Calculated properties

## WRu3 [R-3m]
DFT (r2SCAN) results
mean atomic volume: 14 A^3/atom